Simulation summary

| Compound | Space group | Functional | Highest thickness-shear piezoelectric coupling K² [%] | Largest thin-film piezoelectric coefficient e31,f [C m⁻²] | Maximum thin-film energy harvesting figure of merit [GPa] |
|---|---|---|---|---|---|
| NH4LiBeF4 | Pna21 | DFT (r2SCAN) | 8.8 | 0.36 | 2.5 |